Computed values

With a photodiode's simulation (drift-diffusion from r2SCAN and HSE06, with an input set by hand), we obtain for Na2ZnSi3O8 [No. 4] (wavelength: 193, thickness: 2000, diameter: 80, bias: 5, gap: HSE06, bands: semilocal, hole mobility: 0.27) (remark: with an input set by hand) a PD bandwidth of 1.60 GHz, a quantum efficiency η at λ = 193 nm of 99 %, a η × f_3dB of 1.59 GHz and a photocurrent density at saturation of 51.1 A/cm².
With a photodiode's simulation (drift-diffusion, with HSE06's gap and AMSET on r2SCAN's bands), we obtain for Na2ZnGeO4 [No. 7] (remark: for evenly absorbed light, since the calculation absorbs none) a PD bandwidth of 0.68 GHz and a photocurrent density at saturation of 187.7 A/cm².
With a photodiode's simulation (drift-diffusion from r2SCAN+rVV10 and HSE06, with an input set by hand), we obtain for PbBi2Se4 [No. 166] (wavelength: 780, thickness: 2500, diameter: 30, bias: 5, gap: HSE06, bands: semilocal, permittivity: 33.3) (remark: with an input set by hand) a PD bandwidth of 10.19 GHz, a quantum efficiency η at λ = 780 nm of 100 %, a η × f_3dB of 10.19 GHz and a photocurrent density at saturation of 1369.1 A/cm².
With a photodiode's simulation (drift-diffusion, with HSE06's gap and AMSET on r2SCAN's bands), we obtain for BaGa2I6 [R3] a PD bandwidth of 0.18 GHz, a η × f_3dB of 0.18 GHz, a photocurrent density at saturation of 8.5 A/cm² and a quantum efficiency η at λ = 355 nm of 100 %.
Calculations on beta-TeO3 (wavelength: 193, thickness: 2000, diameter: 80, bias: 5, gap: HSE06, bands: semilocal) with a photodiode's simulation (drift-diffusion, with HSE06's gap and AMSET on r2SCAN's bands) yield a PD bandwidth of 4.38 GHz, a quantum efficiency η at λ = 193 nm of 100 %, a η × f_3dB of 4.38 GHz and a photocurrent density at saturation of 331.9 A/cm².
With a photodiode's simulation (drift-diffusion, with HSE06's gap and AMSET on r2SCAN's bands), we obtain for Ba3Lu4O9 [No. 146] a PD bandwidth of 1.76 GHz, a η × f_3dB of 1.76 GHz, a photocurrent density at saturation of 358.0 A/cm² and a quantum efficiency η at λ = 193 nm of 100 %.
With a photodiode's simulation (drift-diffusion, with HSE06's gap and AMSET on r2SCAN's bands), we obtain for Hg3WO6 [No. 2] a PD bandwidth of 1.66 GHz, a η × f_3dB of 1.66 GHz, a photocurrent density at saturation of 109.0 A/cm² and a quantum efficiency η at λ = 355 nm of 100 %.
With a photodiode's simulation (drift-diffusion, with HSE06's gap and AMSET on r2SCAN's bands), we obtain for NaSbP2Se6 [No. 4] a PD bandwidth of 0.21 GHz, a η × f_3dB of 0.21 GHz, a photocurrent density at saturation of 23.4 A/cm² and a quantum efficiency η at λ = 355 nm of 100 %.